First-principles data

r2SCAN predicts that InZn₃Zr₅ in P6₃/mcm has a partial DOS of Zr 4d states at EF per eV and Zr atom of 1.16, a partial DOS of Zn 3d states at EF per eV and Zn atom of 0.024, a partial DOS of In 5s states at EF per eV and In atom of 0.023 and a partial DOS of In 5p states at EF per eV and In atom of 0.11.

r2SCAN gives Au₆SrZn₆ in Immm a partial DOS of Sr 4d states at EF per eV and Sr atom of 0.47, a partial DOS of Au 5d states at EF per eV and Au atom of 0.054 and a partial DOS of Zn 3d states at EF per eV and Zn atom of 0.007.

r2SCAN predicts that Ga₄LaNiPd₂ in R-3m has a partial DOS of La 5d states at EF per eV and La atom of 0.85, a partial DOS of La 4f states at EF per eV and La atom of 0.085, a partial DOS of Ni 3d states at EF per eV and Ni atom of 0.69, a partial DOS of Pd 4d states at EF per eV and Pd atom of 0.23, a partial DOS of Ga 4s states at EF per eV and Ga atom of 0.038 and a partial DOS of Ga 4p states at EF per eV and Ga atom of 0.33.

r2SCAN gives CuRuScZr in F-43m a partial DOS of Sc 3d states at EF per eV and Sc atom of 0.54, a partial DOS of Zr 4d states at EF per eV and Zr atom of 0.93, a partial DOS of Ru 4d states at EF per eV and Ru atom of 0.25 and a partial DOS of Cu 3d states at EF per eV and Cu atom of 0.15.

r2SCAN predicts that ZrCu2 in P6/mmm has a partial DOS of Zr 4d states at EF per eV and Zr atom of 0.88 and a partial DOS of Cu 3d states at EF per eV and Cu atom of 0.075.

r2SCAN+rVV10 predicts that Au₂Br₇Tl₃ in I4/mmm has a partial DOS of Tl 6s states at EF per eV and Tl atom of 0.004, a partial DOS of Tl 6p states at EF per eV and Tl atom of 0.005, a partial DOS of Au 5d states at EF per eV and Au atom of 0.25 and a partial DOS of Br 4p states at EF per eV and Br atom of 0.12.

r2SCAN+rVV10 gives MgTe₅Y₄ in I4/m a partial DOS of Y 4d states at EF per eV and Y atom of 0.94, a partial DOS of Te 5s states at EF per eV and Te atom of 0.008 and a partial DOS of Te 5p states at EF per eV and Te atom of 0.072.

r2SCAN gives RuSiV in Ima2 a partial DOS of V 3d states at EF per eV and V atom of 0.97, a partial DOS of Ru 4d states at EF per eV and Ru atom of 0.53 and a partial DOS of Si 3p states at EF per eV and Si atom of 0.098.